| Compound | Space group | Case | Method | Remark | Result |
|---|---|---|---|---|---|
| Ti diffusion along the Σ9 (221)[1-10] symmetric tilt grain boundary in fcc Al | - | - | r²SCAN | this method missed its lab check | substitutional titanium energy relative to the most stable titanium state there 0.00 eV; energy difference between the substitutional Ti–vacancy pair on Al sites and the most stable state of Ti there 0.33 eV; relative stability of the Ti interstitial/interstitialcy (energy above the lowest-energy Ti state there) 0.75 eV |
| reconstructed amorphous Si₃N₄ with NH₂ and NH, plus 6.9 HF per nm² | - | recoil ejection of SiF2(NH2)(NH3) from the surface, kick along the outward normal to the group fragment of 1 Si, 2 F, 2 N and 5 H as a whole, which has 1 Si-N bond to the surface and whose Si lies 1.24 Å below the highest atom, 1.16 nm² cell at 0 K | r²SCAN | not checked against measurements; a learned potential made the glass | frozen-atom removal energy (to take neutral fragment of 1 Si, 2 F, 2 N and 5 H far away with every atom frozen) 5.80 eV |
| unsupported 6-cation-layer HfO₂ (010) slab cleaved from the antipolar Pbca phase | - | 2 adsorbed H₂O per face per 50 Å² surface unit cell, indices based on a 10.0 × 5.2 × 5.0 Å unit cell | PBEsol on r2SCAN+rVV10 geometries | the same calculation in r2SCAN+rVV10 missed its lab check; the bare film is only metastable | ΔE_ads per H₂O vs. the bare slab (exothermic if negative) -2.201 eV |
| uncovered (0001) face of cobalt | - | adsorbed product of the step W(CO)5* → W(CO)4* + CO* (earlier: W(CO)6 dissociates at its bond to CO), adsorption density 1.19 nm⁻² | r2SCAN on r2SCAN+rVV10 geometries | the product may have lower forms | post-adsorption work function φ 5.84 eV |
| reaction 2 Hf(N(CH3)2)4(g) + SiHCl3(g) → Hf2Si(s) + 8 CH3NCH2(g) + 3 H2(g) + 3 HCl(g) | - | - | rev-vdW-DF2 | this method missed its lab check, putting depositions too far uphill | ΔEel for the reaction 13.41 eV; ΔrG at 200 °C, pi = 1 bar for every gas 4.73 eV; ΔrG at 300 °C, pi = 1 bar for every gas 3.20 eV; ΔrG at 400 °C, pi = 1 bar for every gas 1.67 eV |
| amorphous Ga-Zn oxide (Ga:Zn = 1:5) | - | Zn atom (bonded to 4 O; 2.44 Å from the defect) (the lower in coupling of 2 such) at interstitial H (charge +1; as a hydroxyl; nearest metals Zn at 2.4 Å, Zn at 2.4 Å, Zn at 2.5 Å, Zn at 2.6 Å and Zn at 2.8 Å) | r²SCAN | such values missed their lab check; a learned potential made the glass; includes a lasting rearrangement of the glass | ⁶⁷Zn NQCC (C_Q) 16.7 MHz; asymmetry ηQ of the quadrupole coupling tensor 0.72 |
| monoclinic Ga₂O₃ | - | Os incorporated on the Ga sublattice, charge +2, spin 3/2, on the Ga site with 6 O at a mean 2.00 Å, about Cs symmetry, nucleus: Os with 6 O at 1.92 to 2.00 Å, part of the defect and with the most spin | DD-PBE0 on HSE06 geometries | transition-metal guests' couplings missed their lab check; the orbital term is left out, and may be large; the isotropic part lacks core polarization | b(¹⁸⁹Os) (with A∥ = a + 2b) 1.72 MHz |
| 2H-WSe2 (P63/mmc) with Fe on 4.17% of the W sites (6.7×10²⁰ cm⁻³) | - | bulk layered crystal, periodic array of neutral dopants, at the undoped r2SCAN+rVV10 lattice, lowest competing form, site symmetry mm2 | r2SCAN+rVV10 | not checked against measurements | energy relative to the preferred form with site symmetry -6m2 0.080 eV; mean bond distance between the iron atom and its first neighbours 2.427 Å; smallest interatomic separation between Fe and its nearest neighbors (NN) 2.416 Å; largest distance from Fe to a nearest neighbor 2.449 Å; displacement of the Fe atom from its ideal lattice site 0.11 Å; supercell magnetic moment per dopant atom 2 μ_B |
| polar orthorhombic (Pca21) Hf0.5Zr0.5O2 | - | (011) film at +1% biaxial strain, one quasi-random Hf16Zr16O64 cell, uniform polarization reversal with the polar and spacer layers swapping roles | HSE06 on r2SCAN+rVV10 geometries | - | calculated bandgap (at the transition state) 6.04 eV |
| wurtzite ZnO | P63mc | Rh on Zn's site, neutral, 3 unpaired electrons | HSE | - | on-site IFC of Rh (softest axis) 8.7 eV/Å²; Rh self-force constant in the principal direction of intermediate stiffness 9.8 eV/Å²; on-site spring constant k_max of rhodium in the direction of greatest stiffness 9.8 eV/Å² |
| gaseous MgH2 | - | name: magnesium dihydride | binary-encounter-Bethe (BEB) theory on G0W0 levels//ωB97X-D3(BJ) | not checked against measurements | electron-impact total ionization cross section (TICS) at 70 eV 4.17 Å²; electron-impact total ionization cross section (TICS) at 100 eV 3.68 Å²; electron-impact total ionization cross section (TICS) at 200 eV 2.54 Å²; electron-impact total ionization cross section (TICS) at 500 eV 1.34 Å²; electron-impact total ionization cross section (TICS) at 1000 eV 0.778 Å² |
| tetragonal MoB | - | orientation-averaged, single crystal, diffuse surface scattering (p = 0) | PBEsol + a Boltzmann size-effect model | not checked against measurements; its bulk resistivity comes from a calculation that missed its lab check | 295 K resistivity of a square nanowire, 5 nm × 5 nm cross-section 34.0 μΩ cm; 295 K resistivity of a square nanowire, 10 nm × 10 nm cross-section 23.3 μΩ cm; 295 K resistivity of a square nanowire, 20 nm × 20 nm cross-section 18.0 μΩ cm; 295 K resistivity of a square nanowire, 50 nm × 50 nm cross-section 15.0 μΩ cm |
| unpassivated Cu(100) surface | - | reaction SiH2Cl2 → SiH2Cl* + Cl* (dissociative adsorption), 1.01 nm² slab cell | r2SCAN+rVV10 | - | net charge of the reacting Si atom from Bader analysis of the transition state 1.88 e; net charge of the reacting Cl atom from Bader analysis of the transition state -0.59 e |
| otherwise H-covered 4H-SiC(11-20) | - | reaction N2(g) → N2* (addition to dangling bonds; one N atom bonds to each site) at two top atoms that face each other across a trough (bare Si and bare C), 1.07 nm² cell | r2SCAN+rVV10 | not checked against measurements; one of the step's bonds has already formed | E_ads before reaction (negative = bound) -0.60 eV |
| Nb₂N | No. 162 | Sb incorporated on the Nb sublattice, rich limits from the elemental reference phases or the onset of spontaneous vacancy formation, neglecting secondary compound phases | optB86b-vdW on r2SCAN geometries | not checked against measurements | heat of solution of bulk antimony at the Nb-rich limit 3.76 eV; heat of solution of bulk antimony at the N-rich limit 2.19 eV |
| Ag | - | In-vacancy complex (In_Ag–V_Ag), in the lowest-lying minimum on its diffusion path | RPBE | a rival form or path lies close; the same calculation in PBEsol missed its lab check | Ω_rel -0.6 Å3 |